| crystal | space group | system | functional | remark | average electron effective mass [m_e] |
|---|---|---|---|---|---|
| WSSe | P-3m1, no. 164 | - | rev-vdW-DF2 | - | 0.53 |
| 6R-lead diiodide | R-3m, no. 166 | nanosheet, 2-layer slab | LDA | - | 0.24 |
| Cd4Hg2SeSTe4 | C2 | - | r2SCAN | - | 0.05 |
| Sn<sub>2</sub>GeZnO<sub>4</sub> | Pm, no. 6 | nanosheet, 1 ML | rVV10 | - | 2.63 |
| HfGeO4 | Cmmm | - | PBE | - | 0.32 |
| MoSSe | C2/m, no. 12 | nanosheet, 2-layer slab | BLYP | doubtful | 0.79 |
| ZrGeSi<sub>4</sub>N<sub>8</sub> | P1, no. 1 | - | vdW-DF-cx | - | 0.58 |
| In2Al5AsSb6 | Cm | - | LDA | - | 0.06 |
| lithium tantalum niobium oxide Li<sub>2</sub>TaNbO<sub>6</sub> | R-3, no. 148 | - | WC | - | 0.60 |
| Si<sub>2</sub>CSn | Pmn2<sub>1</sub>, no. 31 | - | PBE+D3(BJ) | - | 0.32 |
| Sn3PbF8 | Pm-3m | - | PBE | - | 0.67 |
| TiAg<sub>2</sub>KCsTe<sub>4</sub> | Pma2, no. 28 | - | LDA | doubtful | 1.14 |